First-principles data

Task: estimate the r2SCAN result for intermetallic YMnZn11 (C2/m, No. 12).
Answer: elastic stiffness C44 83.4 GPa, elastic stiffness C55 61.9 GPa, elastic stiffness C66 56.7 GPa, elastic stiffness C15 -0.6 GPa, elastic stiffness C25 -3.2 GPa and elastic stiffness C35 4.0 GPa

Task: estimate the r2SCAN+rVV10 result for AlBS3 (Cmc2_1, No. 36).
Answer: elastic stiffness C44 8.2 GPa, elastic stiffness C55 68.1 GPa and elastic stiffness C66 16.4 GPa

Task: estimate the r2SCAN result for intermetallic Mg2Ag3Al (Cmmm, No. 65).
Answer: elastic stiffness C11 152 GPa, elastic stiffness C12 24.0 GPa, elastic stiffness C13 73.1 GPa, elastic stiffness C22 148 GPa, elastic stiffness C23 70.9 GPa and elastic stiffness C33 96.1 GPa

Task: estimate the r2SCAN result for intermetallic Ti4V3Mo4 (C2/m, No. 12).
Answer: elastic stiffness C44 76.7 GPa, elastic stiffness C55 73.3 GPa, elastic stiffness C66 49.5 GPa, elastic stiffness C15 3.7 GPa, elastic stiffness C25 -16.0 GPa and elastic stiffness C35 -2.0 GPa

Task: estimate the r2SCAN result for intermetallic ScTa2Fe3 (P4/mmm, No. 123).
Answer: elastic stiffness C11 324 GPa, elastic stiffness C12 97.8 GPa, elastic stiffness C13 85.8 GPa, elastic stiffness C33 259 GPa, elastic stiffness C44 62.7 GPa and elastic stiffness C66 72.7 GPa

Q: What does r2SCAN give for SrPdCuGa (R3m)?
A: The elastic stiffness C11 is 132 GPa, the elastic stiffness C12 is 62.1 GPa, the elastic stiffness C13 is 25.1 GPa, the elastic stiffness C33 is 90.1 GPa, the elastic stiffness C44 is 13.6 GPa and the elastic stiffness C14 is 0.5 GPa.

Q: What does r2SCAN+U give for CoSnO3 (cobalt metastannate) (R-3, No. 148)?
A: The elastic stiffness C11 is 312 GPa, the elastic stiffness C12 is 161 GPa, the elastic stiffness C13 is 108 GPa, the elastic stiffness C33 is 229 GPa, the elastic stiffness C44 is 53.0 GPa and the elastic stiffness C14 is 10.2 GPa.

Task: estimate the r2SCAN+rVV10 result for AlOCl (aluminium oxychloride) (Pmmn, No. 59).
Answer: elastic stiffness C44 13.6 GPa, elastic stiffness C55 15.3 GPa and elastic stiffness C66 103 GPa

Q: What does r2SCAN+U give for RbVF4 (rubidium vanadium fluoride) (Cmmm, No. 65)?
A: The elastic stiffness C11 is 110 GPa, the elastic stiffness C12 is 79.1 GPa, the elastic stiffness C13 is 17.3 GPa, the elastic stiffness C22 is 111 GPa, the elastic stiffness C23 is 16.2 GPa and the elastic stiffness C33 is 83.9 GPa.

Q: What does r2SCAN give for intermetallic Ba2Pd2In (C2/c, No. 15)?
A: The elastic stiffness C44 is 18.7 GPa, the elastic stiffness C55 is 20.6 GPa, the elastic stiffness C66 is 17.3 GPa, the elastic stiffness C15 is -3.7 GPa, the elastic stiffness C25 is 2.7 GPa and the elastic stiffness C35 is -0.7 GPa.

Q: What does r2SCAN give for B2 AuMg?
A: The elastic stiffness C11 is 112 GPa, the elastic stiffness C12 is 82.6 GPa and the elastic stiffness C44 is 57.1 GPa.

Q: What does r2SCAN+rVV10 give for CH2HgN5 (P2_1/c, No. 14)?
A: The elastic stiffness C46 is 4.4 GPa.

Q: What does r2SCAN+rVV10 give for Tl2BeBr4 (thallium beryllium bromide) (P2_1/m, No. 11)?
A: The elastic stiffness C44 is 7.4 GPa, the elastic stiffness C55 is 8.7 GPa, the elastic stiffness C66 is 2.6 GPa, the elastic stiffness C15 is -4.6 GPa, the elastic stiffness C25 is 0.1 GPa and the elastic stiffness C35 is 3.5 GPa.

Q: What does r2SCAN+rVV10 give for In2AgAsSe2 (I-4m2, No. 119)?
A: The elastic stiffness C11 is 86.0 GPa, the elastic stiffness C12 is 31.3 GPa, the elastic stiffness C13 is 47.8 GPa, the elastic stiffness C33 is 70.8 GPa, the elastic stiffness C44 is 18.8 GPa and the elastic stiffness C66 is 10.0 GPa.

Q: What does r2SCAN+rVV10 give for BaTa3Se6 (barium tantalum selenide) (P6_3/mcm, No. 193)?
A: The elastic stiffness C11 is 134 GPa, the elastic stiffness C12 is 36.8 GPa, the elastic stiffness C13 is 25.6 GPa, the elastic stiffness C33 is 95.7 GPa and the elastic stiffness C44 is 20.4 GPa.

Task: estimate the r2SCAN+rVV10 result for K2Sb2Se3S (P1, No. 1).
Answer: elastic stiffness C45 5.9 GPa, elastic stiffness C46 -0.9 GPa and elastic stiffness C56 -0.7 GPa

Task: estimate the r2SCAN+rVV10 result for PbCsPS4 (Pnma, No. 62).
Answer: elastic stiffness C44 0.3 GPa, elastic stiffness C55 2.8 GPa and elastic stiffness C66 10.1 GPa

Task: estimate the r2SCAN+rVV10 result for C12H10N2O5Pb (Cc, No. 9).
Answer: elastic stiffness C46 -3.2 GPa

Task: estimate the r2SCAN result for intermetallic La2Ni2Al (Immm, No. 71).
Answer: elastic stiffness C44 18.0 GPa, elastic stiffness C55 22.2 GPa and elastic stiffness C66 27.9 GPa

Task: estimate the r2SCAN result for Co28Al (I-43m).
Answer: elastic stiffness C11 352 GPa, elastic stiffness C12 148 GPa and elastic stiffness C44 52.7 GPa

Task: estimate the r2SCAN result for intermetallic NiPt (Pmma, No. 51).
Answer: elastic stiffness C11 373 GPa, elastic stiffness C12 165 GPa, elastic stiffness C13 121 GPa, elastic stiffness C22 355 GPa, elastic stiffness C23 175 GPa and elastic stiffness C33 337 GPa

Q: What does r2SCAN+rVV10 give for RbCuBr3 (I4/mmm)?
A: The elastic stiffness C11 is 46.9 GPa, the elastic stiffness C12 is 18.9 GPa, the elastic stiffness C13 is 8.8 GPa, the elastic stiffness C33 is 29.2 GPa, the elastic stiffness C44 is 10.0 GPa and the elastic stiffness C66 is 1.5 GPa.

Task: estimate the r2SCAN result for ZrPd3Si3 (zirconium palladium silicide) (Cmcm, No. 63).
Answer: elastic stiffness C11 270 GPa, elastic stiffness C12 142 GPa, elastic stiffness C13 143 GPa, elastic stiffness C22 252 GPa, elastic stiffness C23 107 GPa and elastic stiffness C33 186 GPa

Task: estimate the r2SCAN result for RuYCaSrO6 (Pc, No. 7).
Answer: elastic stiffness C46 7.0 GPa